With r2SCAN, we obtain for iridium substituting for aluminum in MgAl<sub>2</sub>O<sub>4</sub> spinel (remark: this charge state isn't settled) a minimum Ir–O interatomic distance in charge state -1 of 2.10 Å, a Δr(Ir) from the lattice site, q = -1 of 0.00 Å, a minimum Ir–O interatomic distance in charge state -2 of 2.11 Å and a Δr(Ir) from the lattice site, q = -2 of 0.04 Å.
With r2SCAN, we obtain for iridium substituting for niobium in trigonal LiNbO<sub>3</sub> a minimum Ir–O interatomic distance in charge state +1 of 1.88 Å, a Δr(Ir) from the lattice site, q = +1 of 0.10 Å, a minimum Ir–O interatomic distance in charge state 0 of 1.87 Å, a Δr(Ir) from the lattice site, q = 0 of 0.13 Å, a minimum Ir–O interatomic distance in charge state -1 of 1.96 Å and a Δr(Ir) from the lattice site, q = -1 of 0.15 Å.